DFT results

AsSbCl3I3 (space group P3, trigonal)
functional: MACE-MPA-0+D3(BJ) (machine-learned potential)
ΔEf: -0.78 eV atom⁻¹

TiMoN2 (space group P6_3/mmc, hexagonal)
functional: AM05
ΔEf: -1.30 eV atom⁻¹